Computed values

formula, symmetry, case, functional, remark, result
Ba4Ca5, I4/mmm, -, r²SCAN, -, density of states within about 0.4 eV of the Fermi level 1.452 states/eV per atom
AtBaH, P4/nmm, "(100) slab, thickness t = 9.4 Å", r²SCAN, -, electron affinity 1.4 eV
P2Pd5Sr2, P4/mmm, "V_Sr^0 (16-fold site), pure-element reservoirs, 36-atom supercell", r2SCAN+D3(BJ)-ATM, doubtful, defect formation energy 3.8 eV
Ag4Ge2HgS7, Cc, "Pt_Ag (site 4 of 4), 1 in every 8 substituted", r²SCAN, -, substitution energy 1.4 eV
HfInNb, I4mm, "Hf_In^0, 27-atom host supercell", r²SCAN, -, density of states within about 0.4 eV of the Fermi level 0.888 states/eV per atom
AlInN2, Pmm2, "Si_In (site 1 of 2), 1 in every 12 substituted", PBEsol, -, substitution energy -2.4 eV
B2 TiRu, Pm-3m, "Na substituting for Ti, 3.7% Na", PBEsol, -, density of states within about 0.4 eV of the Fermi level 0.299 states/eV per atom
CuF11NaZr2, P-1, "Na_Zr^0, pure-element reservoirs, 30-atom supercell", PBEsol, -, defect formation energy 13.0 eV
MgNi4P2, R-3m, -, PET-OMat-S (machine-learned potential), -, energy of formation -0.5 eV per atom
Cu8Mg3Y, P1, "Mg_Cu^0 (site 1 of 4), pure-element reservoirs, 36-atom supercell", HSE06, doubtful: it includes the strain energy of another functional's geometry, defect formation energy 0.8 eV
Ga2PdSrZn, I-4m2, "V_Pd^0, 25-atom host supercell", HSE06, -, density of states within about 0.4 eV of the Fermi level 0.402 states/eV per atom
InSiS3, P-31m, "Sb substituting for Si, 1 in 6", r2SCAN+D3(BJ), -, substitution energy 2.3 eV
O8PVY2, I-4m2, "Ge_P, 1 in every 4 substituted", r2SCAN+D3(BJ), -, net spin moment of the cell 1 μB; largest spin moment on one atom 0.151 μB
Pt3SnSeS7, Cm, -, PET-OMat-S+D3(BJ) (machine-learned potential), doubtful: it relaxed to a cell whose proportions differ from the given one's by over 8%, shear modulus (Hill average) 36.41 GPa; Young's modulus (Hill average) 89.95 GPa; Poisson's ratio (Hill average) 0.235
Nb2Ni, P4/nmm, -, r²SCAN, -, lattice constant a 3.219 Å; lattice constant c 8.997 Å; density 8.711 g/cm³; mean distance to the nearest neighbour 2.666 Å; mean distance from Ni to its 14 nearest neighbours 2.821 Å
chalcopyrite ZnSiAs2, I-42d, "Ir substituting for Si, 1 in 8", HSE12, -, computed gap between filled and empty levels 0.000 eV